{"compound": "SnPb₅S₃Te₃", "space_group": "Cm", "method": "DFT-LDA", "calculated direct band gap [eV]": 0.560}
{"compound": "AlGeTe₃", "space_group": "P3̄1m", "system": "lattice parameters set to InGeTe₃ values", "method": "N12-SX", "calculated direct band gap [eV]": 1.595}
{"compound": "GeSe₂", "space_group": "I4̄2d", "system": "+0.8% isotropic strain within the (001) plane", "method": "DD-r2SCANH", "calculated direct band gap [eV]": 3.163, "expt.": "unstrained GeSe2 (P21/c): band gap = 2.5 eV (crystalline)"}
{"compound": "Cs₂SnClBr₅", "space_group": "I4mm", "method": "TPSSh", "calculated direct band gap [eV]": 2.638}
{"compound": "C₇H₈N₄Te", "space_group": "P2₁", "method": "HSE06+D3", "calculated direct band gap [eV]": 2.467}
{"compound": "CaPdO₃", "space_group": "P6₃/mmc", "system": "at 8 GPa", "method": "GGA-PBEsol", "calculated direct band gap [eV]": 1.513}
{"compound": "C₅H₁₀N₂Te₂", "space_group": "C2/c", "system": "at 6 GPa", "method": "r2SCAN+rVV10", "calculated direct band gap [eV]": 1.421}
{"compound": "Sr4TaNbN2O6", "space_group": "Amm2", "method": "DD-PBE0", "calculated direct band gap [eV]": 1.974, "median photon energy of the optical transitions [eV]": 7.829}
{"compound": "MgCo₂O₄", "space_group": "Fd3̄m", "method": "HSEsol", "calculated direct band gap [eV]": 3.972}
{"compound": "AlGaPbBr₆", "space_group": "R3", "system": "uniaxially strained by +1% along [112̄0], zero transverse strain", "method": "HSE06+D3(BJ)", "calculated direct band gap [eV]": 3.600}
{"compound": "SrSn₂Se₃", "space_group": "Immm", "system": "uniaxially strained by -1.2% along [010]", "method": "HSE03", "calculated direct band gap [eV]": 0.971}
{"compound": "BaP₂HfO₆", "space_group": "R3̄m", "system": "lattice parameters set to BaB₂HfO₆ values", "method": "LC-ωPBE", "remark": "doubtful: a control may not isolate what it is meant to, or may not be quite as described", "calculated direct band gap [eV]": 10.30}